Simulation summary

LAK on r2SCAN geometries predicts that a Zn atom (with a share of the trapped electrons; neighbours O at 2.01, 2.02 and 2.03 Å; nearest metal Zn at 2.56 Å; 1.86 Å from the defect) at an O vacancy holding one H (charge -1; as H on metal; the missing O was bonded to 1 In and 2 Zn; nearest metals In at 1.7 Å, Zn at 1.8 Å, Zn at 1.9 Å, Zn at 2.5 Å and Zn at 3.2 Å) in low-density a-InGaZnO<sub>4</sub> (ρ = 5.24 g/cm³) (remark: such values missed their lab check; a learned potential made the glass; metals trap two of the electrons, and in HSE06 such forms are almost never as stable as charge +1) has a ⁶⁷Zn NQCC (C_Q) of -10.5 MHz and an EFG tensor asymmetry of 0.83.